| Compound | Symmetry | Method | Result |
|---|---|---|---|
| tetragonal NbV5Ru4 | P4/mmm, #123 | r²SCAN | nearest neighbours (V–Ru) 2.59 Å; nearest neighbours (Nb–V) 2.68 Å |
| CsLi2CeBr6 | R-3 | r2SCAN+U | other spins edge below the valence band top 1.47 eV; other spins edge above the conduction band bottom 0.84 eV |